Calculated properties

| Compound | System | Method | Remark | Result |
|---|---|---|---|---|
| hydroxylated α-Al2O3(0001), with 15.3 bridging OH per nm² | recoil ejection of OH from the surface, recoil: 8.56 eV to whole OH, direction: outward normal, O-Al bonds to surface: 2, depth of group's O below highest atom: 0.86 Å, cell: 1.37 nm², temperature: 0 K, one trajectory | r2SCAN molecular dynamics | the fragment may still share charge with the slab where its flight was stopped | kinetic energy of the OH along the normal (at 49.03 fs) 2.61 eV; kinetic energy of the OH along the normal (at 57.86 fs) 2.26 eV |
| hydroxylated monoclinic HfO2(-111), with 2.3 terminal OH and 2.3 bridging OH per nm² | recoil ejection of OH from the surface, single trajectory, recoil energy 6.542 eV, whole OH group kicked along the outward surface normal, 1 O–Hf bond to the surface, group's O atom 0.57 Å below the topmost atom, 1.31 nm² cell, 0 K | r2SCAN molecular dynamics | - | kinetic energy of the OH along the normal (at 67.34 fs) 1.17 eV |